Calculated properties

| formula | space group | functional | strain at the best match to diamond(001) that keeps its symmetry [%] | smallest cell that fits diamond(001) within 2% [Å²] | strain at the best simple match to diamond(001) that keeps its symmetry [%] | strain at the best simple match to diamond(001) [%] |
|---|---|---|---|---|---|---|
| Y4HfC9 | I4/mmm, no. 139 | r2SCAN | 0.8 | 13 | 0.8 | 0.8 |